{"formula": "GaN", "sg": "Cmc21", "case": "O substituting for N, under +1.5% of biaxial strain in the (11-20) plane, 1 in 16", "xc": "GGA-PBE", "lattice constant a [Å]": 3.213, "lattice constant b [Å]": 5.656, "lattice constant c [Å]": 5.320, "mean distance from the doped site to its 4 nearest neighbours [Å]": 2.066, "change in volume per atom [%]": 0.686}
{"formula": "CdMgO2", "sg": "P4/mmm", "xc": "HSE06@PBE", "calculated band gap [eV]": 1.8}
{"formula": "Mo2S5Se3W2", "sg": "Cm", "case": "free-standing 2D crystal, 2 layers", "xc": "HSE06@PBE", "remark": "doubtful", "electron affinity [eV]": 3.4}
{"formula": "HfNZr", "sg": "Pmn21", "xc": "GGA-PBE", "formation energy [eV per atom]": -1.2}